W in Im-3m, ordered alloy with Mg on 1 of 16 W sites, neutral W15Mg cell of symmetry Pm-3m, in tension along [100], other stresses relaxed
functional: r2SCAN
ΔV/V$_{0}$ at 1% tensile strain: 0.4 %
ΔV/V$_{0}$ at 2.5% tensile strain: 1.1 %
ΔV/V$_{0}$ at 5% tensile strain: 2.1 %
ΔV/V$_{0}$ at 7.5% tensile strain: 3.1 %
ΔV/V$_{0}$ at 10% tensile strain: 3.8 %
ΔV/V$_{0}$ at 12.5% tensile strain: 4.4 %

Al in Fm-3m, pulled along [111] under a steady isostatic pressure of 8 GPa, otherwise free to deform, stress and strain zeroed after pressurization
functional: r2SCAN
remark: past the first instability in r2SCAN
ΔV/V$_{0}$ at 17.5% tensile strain: 11.0 %

Ge in Fd-3m, ordered alloy with C on 1 of 16 Ge sites, electrically neutral F-43m cell of Ge$_{15}$C, tensile test along [111], fully relaxed apart from the imposed strain
functional: r2SCAN
ΔV/V$_{0}$ at 15% tensile strain: 11.5 %
ΔV/V$_{0}$ at 17.5% tensile strain: 13.8 %
ΔV/V$_{0}$ at 20% tensile strain: 16.2 %

TiO2 in P42/mnm, rutile-type structure, in tension along [001], other stresses relaxed
functional: r2SCAN
remark: past the first instability in r2SCAN
ΔV/V$_{0}$ at 45% tensile strain: 22.0 %

InAs in F-43m, fully relaxed (110)[001] shear deformation
functional: r2SCAN
change in volume when sheared to 1.4% strain: 0.0 %
change in volume when sheared to 3.5% strain: 0.0 %
change in volume when sheared to 7% strain: 0.0 %
change in volume when sheared to 10.5% strain: 0.0 %
change in volume when sheared to 14% strain: -0.1 %
change in volume when sheared to 17.5% strain: -0.1 %

InP in F-43m, ordered alloy with C on 1 of 8 P sites, F-43m In$_{8}$P$_{7}$C cell, zero net charge, (111)[11-2] shear deformation with all other strains free to relax
functional: r2SCAN
change in volume when sheared to 1.4% strain: 0.0 %
change in volume when sheared to 3.5% strain: 0.0 %
change in volume when sheared to 7% strain: -0.2 %
change in volume when sheared to 10.5% strain: -0.4 %
change in volume when sheared to 14% strain: -0.6 %
change in volume when sheared to 17.5% strain: -1.0 %

RuSi in Pm-3m, [111] tensile test under a steady hydrostatic tensile preload of 2 GPa, otherwise free to deform, stress and strain zeroed after preloading
functional: r2SCAN
ΔV/V$_{0}$ at 1% tensile strain: 0.3 %
ΔV/V$_{0}$ at 2.5% tensile strain: 0.8 %
ΔV/V$_{0}$ at 5% tensile strain: 1.7 %

HfB$_{2}$ in P6/mmm, AlB$_{2}$-type phase, stretched in the [0001] direction under uniaxial stress conditions
functional: r2SCAN
ΔV/V$_{0}$ at 1% tensile strain: 0.6 %
ΔV/V$_{0}$ at 2.5% tensile strain: 1.6 %
ΔV/V$_{0}$ at 5% tensile strain: 3.3 %
ΔV/V$_{0}$ at 7.5% tensile strain: 5.1 %
ΔV/V$_{0}$ at 10% tensile strain: 6.8 %
ΔV/V$_{0}$ at 12.5% tensile strain: 8.7 %

HfC in Fm-3m, in tension along [100], other stresses relaxed
functional: r2SCAN
remark: past the first instability in r2SCAN
ΔV/V$_{0}$ at 10% tensile strain: 6.8 %
ΔV/V$_{0}$ at 12.5% tensile strain: 8.7 %
ΔV/V$_{0}$ at 15% tensile strain: 10.6 %
ΔV/V$_{0}$ at 17.5% tensile strain: 12.4 %
ΔV/V$_{0}$ at 20% tensile strain: 14.4 %
ΔV/V$_{0}$ at 22.5% tensile strain: 16.4 %

InSb in F-43m, fully relaxed (111)[11-2] shear deformation
functional: r2SCAN
change in volume when sheared to 21% strain: -1.2 %
change in volume when sheared to 24.5% strain: -1.7 %
change in volume when sheared to 28% strain: -2.3 %
change in volume when sheared to 31.5% strain: -3.1 %
change in volume when sheared to 35% strain: -4.0 %
change in volume when sheared to 38.5% strain: -5.0 %

Ru in P6$_{3}$/mmc, ordered alloy with Sb on 1 of 16 Ru sites, electrically neutral P-6m2 cell of Ru$_{15}$Sb, tensile test along [0001], fully relaxed apart from the imposed strain
functional: r2SCAN
remark: run without spin, though a magnetic state lies lower at the highest stress
ΔV/V$_{0}$ at 1% tensile strain: 0.5 %
ΔV/V$_{0}$ at 2.5% tensile strain: 1.3 %
ΔV/V$_{0}$ at 5% tensile strain: 2.8 %
ΔV/V$_{0}$ at 7.5% tensile strain: 4.4 %
ΔV/V$_{0}$ at 8.8% tensile strain: 5.2 %
ΔV/V$_{0}$ at 10% tensile strain: 6.0 %